Calculated properties

At the rev-vdW-DF2 level, the elementary step CH₂CHCH* + O* → CHCHCH* + OH* on Ni(111) (remark: this method missed its lab check) shows an activation barrier with respect to the separately adsorbed reactants of 1.20 eV.
According to RPBE on r2SCAN geometries, vacancy-assisted Ga migration in nickel monoaluminide (NiAl) in Pm-3m, no. 221 (on the Al sublattice, in a pair with one Al vacancy) (remark: the same calculation in r2SCAN missed its lab check; an upper bound) has an extrinsic diffusion activation energy (fixed vacancy concentration) of 1.64 eV.
According to transition-state theory on rev-vdW-DF2//r2SCAN+rVV10, tricarbonyl(trimethylenemethane)ruthenium adsorbed on a full inhibitor layer of acetylacetone (enol) (bound by Hacac → C5H7O2* + ½ H2; 2.7 per nm²) on bare Cu(111) (1.48 nm² cell, gas at 10 Pa) (remark: not checked against measurements; it binds more strongly between the inhibitors; rates may be too high at low temperature; with estimated vibrations) has a log10(equilibrium coverage) of the molecularly adsorbed species at 250 °C, as a fraction of sites and with reactions neglected of -11.5.
At the DD-r2SCAN level, the H-C pair (Hᵢ–C(B)) in zinc-blende boron nitride (lowest-energy configuration for each charge state) (remark: not checked against measurements) shows a lowest principal elastic dipole moment at charge 0 (positive sign: defect expands the lattice) of -1.0 eV, an intermediate eigenvalue of the elastic dipole tensor in charge state 0 (positive for lattice expansion) of -1.0 eV and a maximum eigenvalue of the elastic dipole tensor Pij for q = 0 (positive = expansive) of 38.9 eV.
At the PBEsol + Boltzmann transport with a constant mean free path level, hexagonal zirconium monophosphide in P6₃/mmc, no. 194 (structure optimized with r2SCAN) (remark: not checked against measurements) shows a transverse orbital magnetoresistance ratio averaged over three axes for field times mean free path of 100 T nm of 3.7 %, a transverse orbital magnetoresistance ratio averaged over three axes for field times mean free path of 1000 T nm of 94 %, a longitudinal orbital magnetoresistance Δρ/ρ at Bℓ = 100 T nm, averaged over three axes of 2.1 % and a longitudinal orbital magnetoresistance Δρ/ρ at Bℓ = 1000 T nm, averaged over three axes of 35 %.
According to r²SCAN, an O atom (bonded to 3 In and 1 Zn; 3.14 Å from the defect) at interstitial H (charge +1; as a hydroxyl; nearest metals In at 2.5 Å, In at 2.6 Å, Zn at 2.8 Å, In at 3.1 Å and Ga at 3.3 Å) in amorphous oxide with a metal composition of In:Ga:Zn = 10:1:1 (remark: such values missed their lab check; a learned potential made the glass) has a nuclear quadrupole coupling constant C_Q of ¹⁷O of 2.63 MHz and an electric field gradient asymmetry parameter of 0.49.
At the ωB97M-V/SMD//B3LYP-D4 level, the third transition state in the aqueous cleavage of the Si-Si bond of Si(OH)3-SiH3 (a cluster model of silicon) by water (2 further explicit waters, in pure water, associative path; at this point: Si-Si breaks) shows a Wiberg bond index of the Si–Si bond to the leaving group of 0.13, a charge of the central Si in Knizia's intrinsic atomic orbital scheme of 1.92 e and a q_IAO(leaving Si) of -0.31 e.
At the LAK on r2SCAN geometries level, an O atom (neighbours Ga at 1.93 Å (which has 5 O), In at 2.27 Å (5 O), In at 2.28 Å (7 O), In at 2.34 Å (6 O); H at 1.87 Å; 1.87 Å from the defect) at interstitial H (charge 0; as H on metal; nearest metals In at 2.1 Å, Ga at 2.7 Å, In at 2.8 Å, In at 3.2 Å and Ga at 3.2 Å) in amorphous indium-gallium oxide (2:1 In:Ga) (remark: a learned potential made the glass; the structure isn't a minimum in HSE06; this form is never the stable one in HSE06) shows a one-third of the trace of the ¹⁷O hyperfine tensor of -112 MHz, a ¹⁷O hyperfine coupling Axx (smallest-magnitude principal value) of -70.0 MHz, a principal ¹⁷O HFCC (middle in magnitude) of -71.0 MHz and a largest-magnitude principal component of the oxygen-17 hyperfine interaction of -195 MHz.
According to HSE, hexagonal wurtzite ZnO with 4.17% anion-site S doping (Zn₄₈O₄₆S₂ cell at its equilibrium lattice parameters) (remark: this method missed its lab check) has a calculated band gap (counting any defect levels) of 2.4 eV.
According to r2SCAN+rVV10, a C atom (in CF2; bonded to 2 F, and to O and Si of the surface) of reacted CF2 (turned into CHF2O (with OH from the slab, on Si)) on α-quartz SiO₂(0001) surface at a geminal hydroxyl coverage of 9.7 nm⁻² (coverage = 0.70/nm2) (remark: other products may be lower) has a d_min(C–F) of 1.37 Å, a length of the longest carbon–fluorine bond of 1.39 Å, a C–O bond length to the surface of 1.36 Å, a C–Si bond length to the surface of 1.91 Å and a vertical position with respect to the top non-H surface atom prior to adsorption of 0.6 Å.
At the harmonic transition-state theory on RPBE//rev-vdW-DF2 level, the reaction AlH(CH3)2Cl* + Ti(CH3)Cl2* → Al(CH3)2Cl* + TiH(CH3)Cl2* on Al-terminated γ-TiAl(110) (remark: a bond is so stretched that an adsorbate may be little more than its pieces; may include the slab's own magnetism; the saddle is only one stage's, and another may be higher; the barrier may be far too high, as the path may not begin at the reactant's lowest pose; the path may not begin at the reactant's pose; DFT didn't follow the whole path) shows a log10 k_fwd (s⁻¹ per site, unit coverages) at 200 °C of 5.3, a log10 k_fwd (s⁻¹ per site, unit coverages) at 300 °C of 6.4 and a log10 k_fwd (s⁻¹ per site, unit coverages) at 400 °C of 7.3.
At the HSE06 on r2SCAN geometries level, an O atom (bonded to 1 Ga and 2 Zn; 3.04 Å from the defect) at an O vacancy holding one H (charge -1; as H on metal; the missing O was bonded to 2 Ga and 1 Zn; nearest metals Zn at 1.2 Å, Ga at 1.8 Å, Ga at 2.2 Å, Zn at 3.1 Å and Zn at 3.6 Å) in amorphous oxide with a metal composition of In:Ga:Zn = 1:3:2 (remark: such values missed their lab check; a learned potential made the glass; metals trap two of the electrons, and in HSE06 such forms are almost never as stable as charge +1; includes a lasting rearrangement of the glass) shows a nuclear quadrupole coupling constant C_Q of ¹⁷O of 4.34 MHz.